Computed values

According to HSE, the point defect V_Nb (q = 0) in Rh₆NbZr (P6₃/mmc, hexagonal) (48-atom cell) has a density of states within about 0.4 eV of the Fermi level of 0.648 states/eV per atom.

At the GGA-PBEsol level, GaIn₂Te₃ (P3̄m1, trigonal) (remark: doubtful) shows a density of states within about 0.4 eV of the Fermi level of 0.435 states/eV per atom.

At the DFT-LDA level, the point defect V_Bi (q = 0) in NaGeBiTe₃ (P3m1, trigonal) (24-atom cell, from the pure elements) (remark: doubtful: it includes the strain energy of another functional's geometry) shows a defect formation energy of 2.61 eV.

According to r²SCAN, the (110) face of AgNiSc₂ (P4/mmm, tetragonal) (9.0 Å film) has a density of states within about 0.2 eV of the Fermi level of 0.829 states/eV per atom.

At the r²SCAN+rVV10 level, the point defect Mo_Nb in VNbF₆ (Fm3̄m, cubic) (1 in 4) (remark: not the ground state) shows a substitution energy of 1.32 eV.

At the optB86b-vdW level, the (100) surface of Cu2In2Sb (C2/m) (17.2 Å film) shows a work function of 4.19 eV.

At the r²SCAN level, the (100) surface of AgSn5 (Cmmm) (5.0 Å film) shows a work function of 4.62 eV.

According to HSEsol, the (010) face of Ba₄TeI₄ (C2/m, monoclinic) (7.3 Å film) has a calculated band gap of 0.00 eV.

At the HSE level, the (100) face of MgRb₂ClBr₃ (Immm, orthorhombic) (10.0 Å film) shows a surface energy of 0.16 J/m2.

According to r²SCAN, the (110) face of VRb₂F₂Cl₄ (C2/m, monoclinic) (5.6 Å film) has a net moment of 0.11 μB/atom.

At the HSE level, a neutral La-on-Sr antisite in SrLaTi2O6 (Pmn21) (40-atom cell) shows a density of states within about 0.4 eV of the Fermi level of 0.269 states/eV per atom.

At the HISS level, Ru7Ir5 (P3m1) shows a density of states within about 0.4 eV of the Fermi level of 0.601 states/eV per atom.

According to PET-MAD-S 1.6 (machine-learned potential), Al₃InP₂Sb₂ (Cm, monoclinic) has an energy of formation of -0.37 eV/atom.

At the r²SCAN+rVV10 level, the (010) face of anticotunnite Li₂O (9.3 Å film) (remark: doubtful: it includes the strain energy of another functional's geometry) shows a surface energy of 1.09 J/m2.

According to r²SCAN, the (101) face of Nb₄BSi (P4/mcc, tetragonal) (7.6 Å film) has a calculated band gap of 0.00 eV.

According to GGA-PBEsol, the (110) face of Al₅CuPtCo (P4mm, tetragonal) (8.0 Å film) has a work function of 4.71 eV.